Computed values

formula & system & theory & remark & result \\
\hline
OH-terminated m-HfO$_2$(-111) (terminal OH: 2.3 nm⁻², bridging OH: 2.3 nm⁻²) & surface O atom (bonded to H and Hf, and to Si of the adsorbate; 0.2 Å above the adsorbate-free surface's top heavy atom) beside intact adsorbed SiF2, surface coverage 0.76 nm⁻² & r2SCAN+rVV10 & - & d(O–H) 0.96 Å; d(O–Hf) 2.25 Å; bond length between surface O and adsorbate Si 1.76 Å \\
bare anatase TiO2(101) & O atom (bonded to H and C; donating an H bond to O) of intact adsorbed hexafluoroacetylacetone (enol), coverage 0.86 per nm² & r2SCAN+rVV10 & at best metastable, as a reacted form is lower & d(O–H) 0.97 Å; d(O–C) 1.39 Å; hydrogen-bond distance from the donated H to the O acceptor 2.21 Å; height above the topmost non-hydrogen atom of the adsorbate-free surface 2.0 Å \\
GaN(0001) with 75% OH and 25% H$_2$O on the top-layer Ga sites & surface O atom (bonded to H and Ga; accepting an H bond from O, donating an H bond to O; 0.1 Å below the adsorbate-free surface's top heavy atom; one of 2 alike) beside the adsorbed product of the step O-H* + ZnEt2 → O-ZnEt* + C2H6, surface coverage 0.95 nm⁻² & r2SCAN+rVV10 & the slab has an unscreened polarization field; the surface is metastable, as it has a lower form; the product may have lower forms & d(O–H) 0.97 Å; d(O–Ga) 1.85 Å; hydrogen-bond distance from the donated H to the O acceptor 2.28 Å; H-to-acceptor distance in the hydrogen bond received from oxygen 1.56 Å \\
a-Al$_2$O$_3$ (7.2 OH/nm²) & surface O atom (bonded to H and Al, and to Hf of the adsorbate; donating an H bond to O; 0.6 Å below the adsorbate-free surface's top heavy atom) beside intact adsorbed Hf(MeCp)2Me(OMe), surface coverage 0.45 nm⁻² & r2SCAN+rVV10 & one small patch, and a learned potential made the glass; the surface is metastable, as it has a lower form; a bond of the surface opens & d(O–H) 0.96 Å; d(O–Al) 1.81 Å; bond length between surface O and adsorbate Hf 2.22 Å; hydrogen-bond distance from the donated H to the O acceptor 2.08 Å \\
amorphous Si$_3$N$_4$ with areal densities of 4.3 × 10¹⁴ NH$_2$/cm² and 4.3 × 10¹⁴ NH/cm² & O atom (in a molecule with no bond to the surface; bonded to H and C; donating an H bond to N) of intact adsorbed iPrOH, surface coverage 0.86 nm⁻² & r2SCAN+rVV10 & one small patch, and a learned potential made the glass; the surface is metastable, as it has a lower form & d(O–H) 0.99 Å; d(O–C) 1.43 Å; hydrogen-bond distance from the donated H to the N acceptor 1.92 Å; height above the topmost non-hydrogen atom of the adsorbate-free surface -0.3 Å \\
OH-terminated m-ZrO$_2$(001) (7.5 bridging OH nm⁻²) & O atom (in Cl2HHfO; bonded to H and Hf, and to Zr of the surface) of the adsorbed product of the step O-HfCl3* + H2O → O-HfCl2(OH)* + HCl (earlier: HfCl4 binds at O-H and loses Cl as HCl), surface coverage 0.93 nm⁻² & r2SCAN+rVV10 & the product may have lower forms & d(O–H) 0.96 Å; d(O–Hf) 2.03 Å; adsorbate–surface O–Zr bond length 2.22 Å; height above the topmost non-hydrogen atom of the adsorbate-free surface 0.8 Å \\
SiO$_2$(101) (α-cristobalite, single SiOH: 4.9 nm⁻²) & surface O atom (bonded to H and Si, and to Ta of the adsorbate; donating an H bond to O; 0.1 Å below the adsorbate-free surface's top heavy atom) beside the adsorbed product of the step O-TaCl4* + NH3 → O-TaCl3(NH2)* + HCl (earlier: TaCl5 binds at O-H and loses Cl as HCl), surface coverage 0.61 nm⁻² & r2SCAN+rVV10 & the product may have lower forms & d(O–H) 0.98 Å; d(O–Si) 1.68 Å; bond length between surface O and adsorbate Ta 2.39 Å; hydrogen-bond distance from the donated H to the O acceptor 2.10 Å \\